First-principles data

With LDA, we obtain for a 2D slab of ordered Sn$_{0.5}$Ge$_{0.5}$Se$_2$ (C2/c) (2 layers) an EA of 5.83 eV.
With r2SCAN+rVV10, we obtain for a free-standing 2D crystal of HfTaS2Se2 (P2/m) (1-layer-thick film) (remark: doubtful) a vacuum work function of 5.06 eV.